With r2SCAN+U+rVV10, we obtain for tetragonal VOF3 (No. 113) a bulk modulus of 21 GPa.

With r2SCAN meta-GGA, we obtain for hexagonal VCoSi (No. 189) a bulk modulus of 197 GPa.

With r2SCAN meta-GGA, we obtain for hexagonal NaHg3 (No. 194) a bulk modulus of 26 GPa.

With r2SCAN meta-GGA, we obtain for orthorhombic Ba3Pd2S (No. 59) a bulk modulus of 35 GPa.

With r2SCAN+rVV10, we obtain for orthorhombic Na3AgTe2 (No. 72) a bulk modulus of 22 GPa.

Calculations on tetragonal TaOCl3 (No. 136) with r2SCAN+rVV10 yield a bulk modulus of 27 GPa.

With r2SCAN meta-GGA, we obtain for monoclinic PbRh2O4 (No. 11) a bulk modulus of 133 GPa.

Calculations on Hf2Rh5PtB (P4/mmm) with r2SCAN meta-GGA yield a bulk modulus of 246 GPa.

Calculations on tetragonal CuFe2InSe4 (No. 121) with r2SCAN meta-GGA yield a bulk modulus of 61 GPa.

Calculations on tetragonal Th3Sn2S3 (No. 139) with r2SCAN+rVV10 yield a bulk modulus of 97 GPa.

With r2SCAN meta-GGA, we obtain for chalcopyrite CdSiAs2 (I-42d) a bulk modulus of 68 GPa.

With r2SCAN meta-GGA, we obtain for rhombohedral ScZrB2N (No. 160) a bulk modulus of 222 GPa.

Calculations on orthorhombic BaZrTe3 (No. 62) with r2SCAN+rVV10 yield a bulk modulus of 38 GPa.

Calculations on trigonal NiRh2Be6 (No. 164) with r2SCAN meta-GGA yield a bulk modulus of 184 GPa.

Calculations on trigonal K3Bi2InS6 (No. 164) with r2SCAN+rVV10 yield a bulk modulus of 47 GPa.

With r2SCAN+D4, we obtain for trigonal PtTe5 (No. 164) a bulk modulus of 32 GPa.